DFT results

At the r2SCAN+rVV10 level, Ag1 Te2 (Pa-3, No. 205) shows a bulk modulus B of 50 GPa.
At the r²SCAN level, Rh2 Te3 (R-3c, No. 167) shows a bulk modulus B of 105 GPa.
At the r²SCAN level, Co5Si3 (P63/mcm) shows a bulk modulus B of 198 GPa.
According to r2SCAN+U, Fe3 Nb1 Ni2 O24 P6 (R3, No. 146) has a bulk modulus B of 140 GPa.
According to r²SCAN, W2OsAl2 (I4/mmm) has a bulk modulus B of 226 GPa.
At the r²SCAN level, B4 Ca1 Fe4 (P4_2/n, No. 86) shows a bulk modulus B of 157 GPa.
According to r²SCAN, Al2 Ga2 Sr1 (I4/mmm, No. 139) has a bulk modulus B of 61 GPa.
At the r²SCAN level, As4 Ga2 Mg1 Sn1 (I-42m, No. 121) shows a bulk modulus B of 62 GPa.